First-principles data

Pd3 Sc4 Zn1 [No. 123] was studied in LDA, where its calculated bandgap energy equals 0.00 eV.
Ge4 Se5 Sn1 [No. 12] (under uniaxial strain of +0.5% in the [100] direction) was studied in r²SCAN, where its calculated bandgap energy equals 0.00 eV.
Sn4SiGe3 [R3m] was studied in SCAN, where its calculated bandgap energy equals 0.00 eV.
CBrN [Pmmn] (-0.8% biaxial strain in the (010) plane) was studied in DD-r2SCANH, where its calculated bandgap energy equals 8.64 eV.